DFT results

| crystal | system | method | remark | log10 of the rate constant of the reaction from the adsorbed state in s⁻¹ (250 °C) |
|---|---|---|---|---|
| amorphous Si₃N₄ with surface densities of 4.3 NH₂ and 4.3 NH per nm² | reaction [C11H19O2]* + HfCl4 → Cl* + [C11H19O2]HfCl3 at a full inhibitor layer of 2,2,6,6-tetramethyl-3,5-heptanedione (enol) (bound by Hthd + NH2* → C11H19O2* + NH3; 1.7 per nm²), supercell area 1.16 nm², p_gas = 10 Pa | transition-state theory on optB88-vdW//r²SCAN+rVV10 | not checked against measurements; from a constrained structure, not a true saddle; its edge-sharing tetrahedra may be unusually reactive; one patch of a glass that a learned potential made; the slab has a lower form; with estimated vibrations | -20.6 |
| bare Ru(0001) | reaction HfCpCl3 → Hf(C5H5)Cl2* + Cl* (HfCpCl3 = trichloro(cyclopentadienyl)hafnium) at a full inhibitor layer of butanethiol (bound by BuSH → C4H9S* + ½ H2; 5.7 per nm²), less one molecule per cell,, 1.57 nm² cell, gas at 10 Pa | transition-state theory on optB88-vdW//r²SCAN+rVV10 | not checked against measurements; from a constrained structure, not a true saddle; the inhibitors move aside, over an unknown barrier; the top may be a constrained point on the way into the layer; with estimated vibrations | 1.7 |